Simulation summary

formula & system & method & remark & solute binding energy relative to a substitutional site in bulk RhAl, negative if bound [eV] \\
\hline
Ag substituting for Rh at the Σ3 (111)[1$\bar{1}$0] symmetric tilt grain boundary in RhAl with the CsCl structure & substitutional at the most open Rh site, one solute per 0.61 nm² & r2SCAN & not checked against measurements & -1.29 \\